We ran HSE on Nb5WPtAl in Pmm2 and found that its density of states within about 0.4 eV of the Fermi energy is 0.870 states/eV per atom.

We ran r²SCAN on the neutral Mn_i defect in Sn4Mn in Fmmm (30-atom cell) and found that its density of states within about 0.4 eV of the Fermi energy is 0.447 states/eV per atom, its DOS spin polarization near E_F is -3.43 %, its total spin moment m_s of the cell is 3.447 μ_B and its highest spin magnetic moment among all atomic sites is 3.470 μ_B.

We ran TASK on SnAlV6 in Pm-3 (remark: doubtful: the average over energy may be far from the value at the Fermi level itself, and can even change the other way) and found that its density of states within about 0.4 eV of the Fermi energy is 1.306 states/eV per atom.

When the neutral Pd_Ag defect (next to 8 Ba) in Ag5PdBa6 in C2/m (36-atom cell) is calculated with r2SCAN+D3(BJ)-ATM, the density of states within about 0.4 eV of the Fermi energy is 0.720 states/eV per atom.

We ran r²SCAN on the Rh_Co defect in Co2La in Fd-3m (6.25% Rh) and found that its density of states within about 0.4 eV of the Fermi energy is 0.902 states/eV per atom, its DOS spin polarization near E_F is -50.53 %, its total spin moment m_s of the cell is 12.66 μ_B and its highest spin magnetic moment among all atomic sites is 1.292 μ_B.

When Pb substituting for Pt in PtTe2 in P-3m1 (1 in 9) is calculated with GGA-PBEsol (remark: doubtful: it relaxed to a cell whose proportions differ from the given one's by over 8%), the density of states within about 0.4 eV of the Fermi energy is 0.415 states/eV per atom.

We ran optPBE-vdW on the Se_Te defect (3-fold site) in hexagonal Sb2Te (16.7% Se) (remark: doubtful) and found that its density of states within about 0.4 eV of the Fermi energy is 0.172 states/eV per atom.

As measured, PuSb (Fm-3m) has an ordered moment of 0.63 μB (for Pu). When rock-salt plutonium monoantimonide is calculated with HSE, the density of states within about 0.4 eV of the Fermi energy is 1.450 states/eV per atom, the DOS spin polarization near E_F is 84.87 % and the highest spin magnetic moment among all atomic sites is 5.102 μ_B.

When a neutral Sn vacancy (site 2 of 4) in Sn4GeSi9 in Cm (42-atom cell) is calculated with GGA-PBEsol, the density of states within about 0.4 eV of the Fermi energy is 0.183 states/eV per atom.

We ran r2SCAN+rVV10 on the Li_Al defect in fluorite-type platinum dialuminide in Fm-3m (1 in 16) and found that its density of states within about 0.4 eV of the Fermi energy is 0.376 states/eV per atom.

When Ti substituting for Zr (9-fold site) in Zr2Ni2Si3 in P21/m (1 in 8) is calculated with r²SCAN, the density of states within about 0.4 eV of the Fermi energy is 0.454 states/eV per atom.

When the neutral Vac_Nb defect (site 2 of 2) in TiNb2HfO8 in Pm (24-atom cell) is calculated with GGA-PBEsol, the density of states within about 0.4 eV of the Fermi energy is 0.601 states/eV per atom.

We ran optPBE-vdW on the Zn_Co defect in Sn7Co2La3 in P2/m (1 in 4) and found that its density of states within about 0.4 eV of the Fermi energy is 0.590 states/eV per atom.

We ran HSE on the Nb_V defect in V2ScB6 in P6/mmm (1 in 12) and found that its density of states within about 0.4 eV of the Fermi energy is 0.241 states/eV per atom.

When the Si_Ga defect in Ga2AuPt in P-3m1 (16.7% Si) is calculated with HSE, the density of states within about 0.4 eV of the Fermi energy is 0.341 states/eV per atom.

When SnGe4Si9 in R3m is calculated with r2SCAN+SOC, the density of states within about 0.4 eV of the Fermi energy is 0.070 states/eV per atom.